DFT results

| Crystal | Case | Functional | Remark | Zr 3d5/2 binding energy shift relative to the substrate peak [eV] |
|---|---|---|---|---|
| hydroxyl-covered monoclinic ZrO<sub>2</sub>(-111) with a bridging OH density of 4.5 × 10¹⁴ cm⁻² | surface Zr atom (bonded to 6 O, and to N of the adsorbate; 1.3 Å below the adsorbate-free surface's top heavy atom) beside the adsorbed product of the step O-H* + O-Hf(NMe2)3* → (O)2Hf(NMe2)2* + HNMe2 (earlier: Hf(NMe2)4 binds at O-H and loses NMe2 as HNMe2), coverage 0.75 × 10¹⁴ cm⁻² | PBEsol ΔSCF on r2SCAN+rVV10 geometries | its lab check passed, but had no case like this; the product may have lower forms; less sure for a transition metal in a compound | -0.11 |